Q: What does RPBE//r²SCAN+rVV10 give for the etch step (*O)2SiF2 + HCl(g) → (*O)SiClF2 + *OH (HCl breaking the Si-O back bond) on OH-covered SiO₂ (0001) surface (α-quartz model) with 9.7 silanediol-type hydroxyls per nm², counted as OH (1.44 nm² supercell) (remark: not checked against measurements)?
A: The initial-state adsorption energy E_ads (negative values indicate binding) is -0.17 eV, the reaction energy relative to the separated reactants is 1.14 eV and the reaction energy ΔE = E(product) − E(separated reactants), most favorable site found is 0.70 eV.

Task: estimate the HSE06-D3(BJ)//r²SCAN+rVV10 with a ωB97M-V cluster correction result for the etch step (*Si)(*SiF)2SiF + MeOH(g) → (*Si)(*SiF)2Si(OCH3) + HF(g) (MeOH replacing F) on Si(110) surface with each topmost Si atom bonded to one F atom (cell area 1.25 nm²) (remark: not checked against measurements).
Answer: binding energy of the reactant to the surface (negative if bound) -0.50 eV, overall reaction energy (isolated reactants to isolated products) 0.09 eV, energy change on forming the adsorbed products from the separated reactants 0.21 eV and desorption energy E_des of the volatile product -0.13 eV